Simulation summary

1. H elimination from adsorbed Ru(C₆H₆)(chd), giving Ru(cyclo[CCHCHCHCHCH])(chd)* and H*, on Ru(101̄5) at a NH precoverage of 5.9 nm⁻², 1.69 nm² cell, chd: 1,3-cyclohexadiene: harmonic transition-state theory on rev-vdW-DF2 (remark: this method missed its lab check on clean surfaces' barriers; the layer rearranges into a higher form than its reference, and a lower one may exist; the search may have missed a lower arrangement of the layer; may be too fast, as any rise to the separated fragments isn't counted) lg(k_fwd/s⁻¹) at 200 °C 8.0, lg(k_fwd/s⁻¹) at 300 °C 8.9, lg(k_fwd/s⁻¹) at 400 °C 9.5, log10 of the reactive sticking probability at 300 °C, assuming no blocking by the layer 0.0
2. cubic MgO (space group Fm3̄m, no. 225), (Hᵢ–F_O) defect complex, charge +1, spin 1/2, about C3v symmetry, nucleus: Mg with 6 O at 2.08 to 2.12 Å, 3.59 Å from the atom with the most spin, mean of 6 alike: HSE06 (remark: this charge is never the stable one; the isotropic part lacks core polarization) smallest-magnitude principal value of the ²⁵Mg hyperfine tensor -0.49 MHz, intermediate-magnitude principal value of the ²⁵Mg hyperfine tensor -0.56 MHz, principal value of A(²⁵Mg) with the greatest magnitude -1.08 MHz
3. reaction Ir(C2H4)2(acac)* → Ir(C2H4)2* + acac* on Ir(111) precovered with 15.5 Zn per nm², 1.61 nm² cell, acac: acetylacetonate: rev-vdW-DF2 (remark: the barrier may be far too high, as the path may not begin at the reactant's lowest pose; the saddle is mainly another motion than the bond's breaking) Ir-O bond length in the transition state (breaking bond) 2.26 Å, absolute value of the transition-state imaginary frequency, frozen slab 67 cm⁻¹, net atomic Bader charges summed over the adsorbate in the transition state -0.98 e, ZPE(TS) − ZPE(reactant state) -0.11 eV
4. reaction Cu(hfac)* + H* → Cu* + Hhfac* on Al/Cu-terminated θ-CuAl2(101), Hhfac: hexafluoroacetylacetone (enol), hfac: hexafluoroacetylacetonate: harmonic transition-state theory on RPBE//rev-vdW-DF2 (remark: the saddle is only one stage's, and another may be higher; a lower path, on which other bonds change too, may exist; the barrier may be far too high, as the path may not begin at the reactant's lowest pose; DFT didn't follow the whole path) log₁₀(k_1/s⁻¹), forward step, per site with θ = 1 for each adsorbed reactant, T = 200 °C -9.2, log₁₀(k_1/s⁻¹), forward step, per site with θ = 1 for each adsorbed reactant, T = 300 °C -5.3, log₁₀(k_1/s⁻¹), forward step, per site with θ = 1 for each adsorbed reactant, T = 400 °C -2.5, log10(k_rev/s⁻¹) at 300 °C, per site at unit coverages -1.8
5. baddeleyite-type HfO₂, Mg_Hf, charge +1, 1 unpaired electron, no free-carrier scattering, averaged over directions: HSE06 (partly with r2SCAN force constants) + T-matrix and Boltzmann transport (remark: the same calculation in r2SCAN missed its lab check on dopants that give free carriers; the defect's scattering is probably a little low; leaves out scattering by the defect's spin or reorientation; the host's anharmonic force constants fit less well than usual) phononic thermal conductivity at 300 K with 1 × 10¹⁷ defects per cubic centimeter 13.0 W/mK, κ_ph (T = 300 K, n_def = 1 × 10¹⁸ cm⁻³) 13.0 W/mK, lattice thermal conductivity κ_l (300 K, 1e19 defects/cm³) 12.4 W/mK, lattice thermal conductivity κ_L (300 K, 1e20 defects/cm³) 9.17 W/mK, lattice thermal conductivity at 300 K for a defect concentration of 1 × 10²¹ cm⁻³ 4.24 W/mK
6. (010)-oriented monoclinic HfO₂ between two (001)-oriented TiN electrodes, Ti atom (bonded to 5 N at 2.05 to 2.13 Å and 1 O at 2.14 Å; bonded to the added O; 2.1 Å into the electrode from the electrode's outer plane) at interstitial O (2.3 Å into the electrode from the electrode's outer plane) in a stack: LAK ΔSCF on r2SCAN geometries (remark: atoms' shifts narrowly missed their lab check; one small model of the interface; the stack has a lower, rebuilt form; includes a wider rearrangement of the stack; atoms move off their sites) Ti 2p3/2 BE (vs. E_F, calibrated to one measured line) 454.86 eV, Ti 2p XPS chemical shift from the mean line of the electrode interior in the defect-free stack -0.11 eV
7. x = 1.5 composition of a-SiOₓ modeled by Si₄₄O₆₆, reaction Si-Si + HCl → Si-Cl + H-Si of one molecule with one Si-Si bond, at one 2.31 Å bond picked as typical, with the attacked Si bonded to 1 O and 3 Si, and the leaving Si to 3 O and 1 Si at angles of 105°, 111° and 116° to the bond: r2SCAN+rVV10 (remark: this method missed its lab check on reaction energies; the glass is a bond-switching model) ΔG_rxn (25 °C, each gas at 1 bar) 0.62 eV, ΔG_rxn (400 °C, each gas at 1 bar) 1.21 eV, ΔG_rxn (900 °C, each gas at 1 bar) 1.98 eV
8. CoCl2(10-14) with one added CoCl2 unit, reaction Co* + 2 Cl* + 2 THF(g) → CoCl2(THF)2(g) at the added Co atom (originally bonded to 4 Cl), 1.49 nm² cell: HSE06-D3(BJ)//r2SCAN+rVV10 (remark: not checked against measurements) energy change of the overall reaction per etched atom -0.54 eV
9. zinc-blende GaAs (space group F-43m), Cu on Ga's site, net spin 2 μB at charge 0 and 1 μB at charge -1: r2SCAN (remark: depends on the cell's size; such values missed their lab check) relaxation energy in charge state 0, from the equilibrium geometry of charge state -1 0.05 eV, electron–phonon coupling strength (Huang–Rhys factor) in charge state 0, from the geometry of charge state -1 3.2, 1D effective phonon energy ħΩ, charge 0, 0/-1 CCD 12 meV, relaxation energy in charge state -1, from the equilibrium geometry of charge state 0 0.06 eV, electron–phonon coupling strength (Huang–Rhys factor) in charge state -1, from the geometry of charge state 0 3.4, 1D effective phonon energy ħΩ, charge -1, 0/-1 CCD 13 meV
10. O vacancy with 2 N in place of 2 O beside it near the interface of monoclinic HfO2(001) on amorphous SiO2, 0.7 Å into the monoclinic HfO2 from interface 1: HSE06 (remark: one site in one model) net spin moment of the cell at charge +1 1 μ_B, Hirshfeld spin population of the most spin-polarized atom, N, charge state +1 0.72 μ_B
11. alpha-quartz SiO₂ (space group P3₂21, no. 154), (Oᵢ–Zr_Si) defect complex, net spin 0 μB at charge 0 and 1 μB at charge -1: r2SCAN ΔQ (0/-1) 4.04 amu^½ Å, largest shift in atomic position between the relaxed 0 and -1 charge states 0.46 Å
12. amorphous InZnO_x (In/Zn = 5/1), In atom (bonded to 5 O; 3.89 Å from the defect) at an O vacancy (charge +2; the missing O was bonded to 2 In and 1 Zn; nearest metals Zn at 2.3 Å, In at 2.3 Å, In at 2.5 Å, Zn at 3.0 Å and Zn at 3.1 Å): HSE06 on r2SCAN geometries (remark: such values missed their lab check, which had only other elements; a learned potential made the glass) QCC C_Q for In-115 286 MHz
13. cubic C (space group Fd3̄m, no. 227), (N_C–Ge_C) defect complex, charge +1, atom: C with 1 N at 1.52 Å and 3 C at 1.52 to 1.56 Å, 1.5 Å from the defect: PBEsol ΔSCF on r2SCAN geometries (remark: such values missed their lab check; one k-point can split like atoms by about 0.3 eV) C 1s XPS chemical shift relative to the defect-free host 2.16 eV
14. (001)-oriented polar orthorhombic Hf₀.₅Zr₀.₅O₂ (space group Pca2_1) between short-circuited titanium-terminated TiN(111) electrodes, 8 cation planes thick, ordered alloy, rock-salt TiN strained to fit the film, abrupt single-domain model, polarization counted from cubic fluorite, with Ru in place of the metal of the electrode's first plane at its top interface, polarized toward the top interface: r2SCAN+rVV10 (remark: not checked against measurements; the reference film became distorted at an interface) change in the top-interface n-type Schottky barrier height relative to the unmodified interface 2.29 eV
15. H interstitial in amorphous In-Ga-Zn-O (In:Ga:Zn = 1:3:2), mean over sites: DD-PBE0 + transition-state theory with r2SCAN prefactors (remark: a learned potential made the glass; not checked against measurements) log10(rate/s⁻¹) at T = 100 °C, Grotthuss-type proton hop from O to O with the lowest barrier, charge +1 4.0, log10(rate/s⁻¹) at T = 250 °C, Grotthuss-type proton hop from O to O with the lowest barrier, charge +1 6.5
16. the aqueous cleavage of the Si-Si bond of SiF3-SiF3 (a cluster model of silicon) by HF2⁻, 3 further explicit waters, etchant at 1 mol/L, associative path: r2SCAN-D4/SMD//B3LYP-D4 (remark: this method missed its lab check; no saddle was found, so a constrained structure stands in for it) activation free energy from the separated reactants to the first transition state (Si–F bond formation) at 25 °C -19.0 kJ mol⁻¹
17. solid Ti(C13H19)2 (C13H19 has SMILES C=C(C)[CH-]C1=CCC2CC1C2(C)C), molecular crystal, space group P212121, 8 formula units per primitive cell: r2SCAN-D4//rev-vdW-DF2 (remark: the same calculation in rev-vdW-DF2 missed its lab check on differences between like compounds) static energy of sublimation ΔE_sub, phonons and molecular vibrations excluded 116.8 kJ mol⁻¹, enthalpy of sublimation at 298 K, estimated as the static sublimation energy minus 2RT 111.8 kJ mol⁻¹, D4 contribution to ΔE_sub (static) 88.9 kJ mol⁻¹
18. an extra Ag atom in organosilicate glass (SiCOH) with one methyl group to each Si, charge +1, mean over cells: r2SCAN (remark: the glass is a bond-switching model) Bader charge of Ag at the transition state of migration 0.71 e, total magnetization at the diffusion saddle point 0.0 μ_B, d_min(Ag–X), X = any atom, migration saddle point 2.11 Å, E_strain(TS) of the amorphous host, migration 0.47 eV
19. one H atom on free-standing monolayer 1H-MoS2 with one S vacancy in the upper face, where it lands from below: rev-vdW-DF2 on r2SCAN+rVV10 geometries total magnetic moment μ_tot (spin contribution) 1 μ_B
20. hexagonal NbSi₂ (space group P6₂22, no. 180), freestanding 1.62-nm-thick (101̄0)-oriented thin film, 23 atomic layers, both faces Si-terminated and cut 0.66 Å above the next Si layer: RPBE on rescaled r2SCAN geometries (remark: not checked against measurements) per-atom excess energy E_exc vs. bulk (0 K, extra atoms vs. diamond Si) 0.197 eV per atom, nominal-area surface energy γ (0 K, excess atoms at the chemical potential of bulk Si in the diamond structure) 1.72 J/m2
21. Si(111), with one Cl on each top Si atom, etch step (*Si)3SiCl + NH3(g) → (*Si)3Si(NH2) + HCl(g) (NH3 replacing Cl), 1.15 nm² cell: rev-vdW-DF2//r2SCAN+rVV10 (remark: r2SCAN+rVV10 missed its lab check on barriers) forward barrier from the adsorbed state 0.89 eV, E_TS (relative to separated reactants) 0.77 eV, backward barrier from the surface-bound products 0.63 eV, overall activation barrier including desorption (largest uphill energy difference from any state to a later one) 0.89 eV
22. reconstructed clean β-Ga₂O₃(010), recoil ejection of O from the surface, kick 50° from the outward normal at a random open azimuth to the O atom, which has 2 O-Ga bonds to the surface and is outermost, 1.37 nm² cell at 0 K: PBEsol on r2SCAN geometries (remark: not checked against measurements) E_removal (neutral O to infinite separation, unrelaxed) 6.65 eV
23. HfZrO₄ (space group Pc, no. 7), (La_Zr–F_O) defect complex, polar orthorhombic phase, Hf and Zr in alternate (001) planes, charge +1, spin 1/2, on the O site with 2 Hf and 1 Zr at a mean 2.11 Å, about C1 symmetry, nucleus: Hf with 7 O at 2.01 to 2.33 Å, 2.09 Å from the atom with the most spin: r2SCAN on HSE06 geometries (remark: a lower, rearranged state exists) Voronoi spin population of the atom -0.010 electrons
24. perovskite SrZrO₃:Sc,Nb (1 Sc_Zr + 1 Nb_Zr per 8 f.u.), lowest arrangement found, stress-free, space group P-1: r2SCAN+rVV10 (remark: not checked against measurements) mean strontium–ligand distance 2.678 Å, shortest Sr bond length 2.496 Å, ECN of Sr 8, largest strontium shift from the ideal position 0.21 Å, mean zirconium–ligand distance 2.093 Å, shortest Zr bond length 2.069 Å
25. otherwise H-saturated Ge(110), reaction GeH3Cl(g) → GeH3* + Cl* (dissociative adsorption) at two bonded surface atoms (bare Ge and bare Ge), 1.36 nm² cell: HSE06-D3(BJ)//r2SCAN+rVV10 with a ωB97M-V cluster correction (remark: r2SCAN+rVV10 missed its lab check on barriers) E_a (relative to the adsorbed state) 0.49 eV, TS energy vs. separated reactants -0.08 eV, reverse barrier 2.04 eV, energetic span of the reaction path (largest rise from any state to a later one) 0.49 eV
26. reaction TiCpCl3* → TiCpCl2* + Cl* on Al-terminated Al3Ti(110) precovered with 17.1 H per nm², 1.4 nm² cell: harmonic transition-state theory on RPBE//rev-vdW-DF2 (remark: the layer rearranges into a higher form than its reference, and a lower one may exist; the search may have missed a lower arrangement of the layer; any barrier to entering the layer is left out; may be too fast, as any rise to the separated fragments isn't counted) log10 of the reactive sticking probability at 300 °C, assuming no blocking by the layer -9.1
27. wurtzite Zn₀.₆₇Mg₀.₃₃O(0001) film sandwiched between two Pd(111) electrodes under short-circuit boundary conditions, 8 cation planes thick, ordered alloy with zigzag chains of the rarer cation, fcc Pd strained to fit the film, abrupt single-domain model: r2SCAN+rVV10 (remark: the same calculation in HSE06 missed its lab check; sensitive to spin) n-type SBH (polarization away from the interface) 0.69 eV, n-type Schottky barrier with polarisation pointing towards the interface 0.85 eV, hole injection barrier at the electrode from which the polarization points away 1.45 eV, hole barrier height for polarization directed toward the interface 1.30 eV
28. Be-doped Si₃Ge (P-4m2, 6.25% of Ge sites substituted, 7.5×10²⁰ cm⁻³), ordered alloy, periodic array of neutral dopants, at the undoped r2SCAN lattice, no spin-orbit coupling: HSE06 on r2SCAN geometries (remark: not checked against measurements) Fermi level depth below the valence band maximum (undoped host, rigid-band approximation, same hole concentration) 0.423 eV, rigid-band density of states at the Fermi level of the undoped host at the same hole concentration 5.9e+21 per eV per cm³
29. oxygen vacancy near the a-ZrO₂/a-Al₂O₃ interface, 5.4 Å into the amorphous ZrO2 from interface 1, total charge 0, reaction: the O vacancy + H2 → 2 H on its cations: RPBE (remark: one path at one site in one model; the H2 is bound to the site; not checked against measurements) relative energy of the final state (zero: separated neutral site and H₂ gas molecule) -1.02 eV
30. coherent periodic TiO₂/HfO₂ multilayer in the anatase structure with (001)-oriented layers, 5 and 1 cation planes in turn, stress-free, space group C2, the ideal anatase cell's axes a ≤ b: PBEsol on r2SCAN+rVV10 geometries (remark: not checked against measurements) average BEC of O along a -3.16 e, average Born dynamical charge of O along b -3.16 e, mean Born effective charge Z*_cc of O -2.76 e
31. layered hexagonal (held flat) ZnS with Mg on 4.17% of the cation sites, stress-free, one quasi-random Zn46Mg2S48 cell: HSE06 on r2SCAN+rVV10 geometries (remark: not checked against measurements) ΔE relative to wurtzite 323.3 meV per formula unit
32. tetragonal NbAs (space group I4₁md, no. 109), freestanding 4.12-nm-thick (001)-oriented thin film, 28 atomic layers, unlike faces with the top one Nb-terminated, 300 K, current along the less conductive in-plane <100> axis: r2SCAN (remark: not checked against measurements; magnetic here, unlike the bulk, perhaps spuriously; very sensitive to the Fermi level) G_ball/W (ΔE_F = -0.2 eV) 13.6 G₀/nm, G_ball/W (ΔE_F = -0.1 eV) 10.9 G₀/nm, G_ball/W (ΔE_F = +0.1 eV) 6.09 G₀/nm, G_ball/W (ΔE_F = +0.2 eV) 8.65 G₀/nm